Calculated properties

Ag<sub>6</sub>RhF<sub>12</sub> (space group R-3, #148) by r2SCAN => net moment 0.16 μB per atom
double perovskite Cs<sub>2</sub>NaYBr<sub>6</sub>, conduction-band electrons by r²SCAN + spin-orbit coupling => Seebeck coefficient at 300 K (doping 1e+18 per cm³) -665 μV/K, Seebeck coefficient at 300 K (doping 1e+19 per cm³) -467 μV/K, Seebeck coefficient at 300 K (doping 1e+20 per cm³) -276 μV/K, Seebeck coefficient at 300 K (doping 1e+21 per cm³) -114 μV/K